Calculations on vanadium on the Ti site in TiPd2Zn (I4/mmm, no. 139) (substitution level 1/8) with HSE06 (remark: doubtful: the average over energy may be far from the value at the Fermi level itself, and can even change the other way) yield a density of states within about 0.4 eV of the Fermi energy of 0.197 states/eV per atom.